First-principles data

r²SCAN gives half-Heusler TiCoSb a shear modulus of 85 GPa and an E-modulus of 215 GPa. As measured, it has a Young's modulus of 196 GPa (half-Heusler, polycrystal, spark plasma sintered, PEM).
r²SCAN gives ScTi2O5 in C2/c a shear modulus of 88 GPa and an E-modulus of 230 GPa.
r2SCAN+rVV10 gives ZnSnBiSb in R3m a shear modulus of 19 GPa and an E-modulus of 49 GPa.
r2SCAN+rVV10 gives MgIr2 in Cmcm a shear modulus of 100 GPa and an E-modulus of 260 GPa.
r²SCAN predicts that Fe3Pd4Cu in P4/mmm has a shear modulus of 65 GPa and an E-modulus of 174 GPa.
r2SCAN+rVV10 gives Ag2In2Te3Se in C2 a shear modulus of 13 GPa and an E-modulus of 37 GPa.
r²SCAN predicts that ScHf2Sb in P42/mmc has a shear modulus of 36 GPa and an E-modulus of 97 GPa.
r²SCAN predicts that rhombohedral BaTiO3 in R3m has a shear modulus of 52 GPa and an E-modulus of 137 GPa. When BaTiO3 (P4mm) is measured, the shear modulus is 38 GPa (ceramic, 298 K, about 99% dense, ultrasonic) and the Young's modulus is 110 GPa.
r²SCAN gives Ag2CdSnSe3S in Cm a shear modulus of 13 GPa and an E-modulus of 37 GPa.
r²SCAN gives Zn6VO4(PO4)3 in P1 a shear modulus of 24 GPa and an E-modulus of 58 GPa.
r2SCAN+rVV10 gives MgAl2S4 in P-3m1 a shear modulus of 25 GPa and an E-modulus of 62 GPa.
r2SCAN+U predicts that Fe2Sc4O9 in P-3c1 has a shear modulus of 86.5 GPa and an E-modulus of 226 GPa.